rev-vdW-DF2 run on reaction Ir(Cp)* → Ir(cyclo[CCHCHCHCH])* + H* on Ir(211) (remark: this method missed its lab check) finished: activation barrier from the adsorbed reactant = 0.68 eV
RPBE//rev-vdW-DF2 run on reaction Al(C2H5)2(acac)* → Al(C2H5)2* + acac* on Al-terminated θ-CuAl2(001), acac: acetylacetonate (remark: the surface itself rearranges; DFT didn't follow the whole path) finished: activation barrier from the adsorbed reactant = 0.97 eV, energy of the transition state relative to the gas-phase reactant = 0.78 eV